Calculated properties

Q: What does DFT (r2SCAN) give for Cd1 Sb2 Sn1 (001) in I-42d?
A: The surface energy σ is 0.52 J/m2.

Q: What does DFT (r2SCAN) give for Ba1 Mn1 O24 Sr7 Ti7 (10-11) in R3m (remark: may be polar)?
A: The surface energy σ is 1.20 J/m2.

Q: What does r2SCAN+rVV10 give for the (310) surface of BaIr2In3 in Cmcm?
A: The surface energy σ is 1.14 J/m2.

Q: What does DFT (r2SCAN) give for the (100) surface of Zn2Sn2SbP3 in C2?
A: The surface energy σ is 0.68 J/m2.